Calculated properties

| Formula | Case | Functional | Remark | Transition level above valence band of bixbyite In2O3 (+6/+4) [eV] |
|---|---|---|---|---|
| O vacancy with 2 N in place of 2 O beside it near the interface of amorphous Al2O3 on bixbyite In2O3(001) | in bixbyite In2O3, 0.0 Å from interface 1 | TASK | one site in one model; involves a charge at which two N have bonded as N2 or its anion; includes a wider rearrangement of the stack; the same calculation in HSE06 missed its lab check | 0.45 |